Calculations on ZrTi₂Ga [Cmcm, orthorhombic] (temperature: 1200) with PET-OMat, by classical dynamics yield an average linear CTE (300–1200 K, MD with a universal MLIP) of 10.4 ppm/°C.